Calculated properties

A C atom (in C3H7O2V; bonded to 3 H and C; one of 2 alike) of the adsorbed product of the step O-H* + O-VO(OiPr)2* → (O)2VO(OiPr)* + iPrOH (earlier: VO(OiPr)3 binds at O-H and loses OiPr as iPrOH) on a-SiO$_2$ functionalized with OH at 4.1 groups/nm² (coverage 0.69 per nm²) was studied in r2SCAN ΔSCF on r2SCAN+rVV10 geometries (remark: not checked against measurements; one small patch, and a learned potential made the glass; the surface is metastable, as it has a lower form; the product may have lower forms), where its core-level C 1s binding-energy shift (relative to C bonded to 3 H and C in gaseous VO(OiPr)3) equals 0.14 eV, its initial-state part of the C 1s shift (relative to C bonded to 3 H and C in gaseous VO(OiPr)3) equals 0.61 eV and its final-state (screening) part of the C 1s shift (relative to C bonded to 3 H and C in gaseous VO(OiPr)3) equals -0.47 eV.
Within DFT (r2SCAN), a Ga atom (bonded to 4 O; to 5 O without the defect; 3.98 Å from the defect) at interstitial H (charge -1; as H on metal; nearest metals Ga at 1.8 Å, In at 1.9 Å, Zn at 3.0 Å, In at 3.4 Å and In at 3.4 Å) in amorphous phase of In-Ga-Zn-O with 3:1:1 cation stoichiometry (remark: not checked against measurements; a learned potential made the glass; usually not the lowest form at this charge; without the cell's charged background, about 0.2 eV higher per unit of positive charge; with the core hole its sign may differ) is found to have an initial-state Ga 1s binding-energy shift (relative to its element's mean in the defect-free film) of -0.21 eV and an initial-state Ga 1s binding-energy shift (relative to the same atom without the defect) of -0.25 eV.
A Si–Zn defect pair (Si$_\text{In}$–Zn$_\text{In}$) in bixbyite In$_2$O$_3$ (charge +1, spin 1/2, on the In site with 6 O at a mean 2.19 Å and the In site with 6 O at a mean 2.19 Å, about C1 symmetry, nucleus: Zn with 5 O at 2.03 to 2.21 Å, part of the defect, 4.54 Å from the atom with the most spin) was studied in PBEsol on HSE06 geometries (remark: a lower, rearranged state exists), where its quadrupole coupling eQVzz/h of ⁶⁷Zn equals -15.4 MHz and its net spin on the atom (in its Voronoi cell) equals 0.000 electrons.
Within LC-ωPBE-D3(BJ)/SMD//B3LYP-D4 with no outer waters, the aqueous conversion of [Pb(C2H7O7P2)(H2O)4]⁺ (distorted pentagonal pyramidal, singlet, ligand bound by 2 phosphoryl O, protonated at alcohol O and phosphoryl O ×3) to [Pb(C2H7O7P2)(H2O)]⁺ (trigonal pyramidal, singlet, ligand bound by 2 phosphoryl O, protonated at alcohol O and phosphoryl O ×3) (balanced by liquid water; ligand, in any protonation state: 1-hydroxyethane-1,1-diphosphonate) (remark: not checked against measurements) is found to have a standard Gibbs energy change at 25 °C of -25.0 kJ/mol.
A Ga atom (bonded to 4 O at 1.82 to 1.90 Å) in amorphous Ga-Zn oxide (Ga:Zn = 2:1) (defect-free, quenched sample 6) was studied in r2SCAN with semicore states (remark: such values missed their lab check; a learned potential made the glass), where its quadrupole coupling C_Q of ⁷¹Ga equals -17.5 MHz.
Rh thermal ALD process [RhCl(CO)$_2$]2/O$_3$ on Rh(211) (doses: 10 Pa for 2 s then 100 Pa for 10 s, with 5 s purges) was studied in a mean-field microkinetic model on r2SCAN+rVV10//rev-vdW-DF2 (worse than guessing on published processes) (remark: this model missed its lab check; every site acts as a step edge in the model; the model has no sink for the precursor's carbon, so any that stays limits growth; no sign that the precursor is stable; crowding rests on a rough rule; saturation is unsure, as dense layers rebuild the surface; the slab's lower magnetic state isn't used; near this end, growth may be false, as it's under a layer whose volatility is assumed), where its highest temperature of the ALD window (scanned from 50 to 400 °C) equals 225 °C.
Within rev-vdW-DF2, the reaction MoH2(EtCp)2* → MoH2(cyclo[C(CHCH3)CHCHCHCH])(EtCp)* + H* on Mo(110) precovered with 9.1 NH per nm² (1.75 nm² cell) (remark: the layer has a lower arrangement that the search missed; the layer rearranges into a higher form than its reference, and a lower one may exist) is found to have a C-H distance in the transition state (breaking bond) of 1.54 Å, a magnitude of the transition state's imaginary frequency (rigid slab) of 881 cm-1, a net Bader charge on the adsorbate in the transition state of -1.65 e and a zero-point correction to the forward barrier of -0.14 eV.
Ga diffusion via vacancies in Nb$_2$N [P$\bar{3}$1m] (on Nb's site, paired with a vacancy of Nb) was studied in optB86b-vdW on r2SCAN geometries (remark: not checked against measurements; activation energies built on it missed their lab check), where its migration barrier (within the (001) plane) equals 3.13 eV, its upper bound on the migration barrier (in all three dimensions) equals 3.46 eV and its top of the highest hop in which the guest moves (above the lowest guest-vacancy pair) equals 0.48 eV.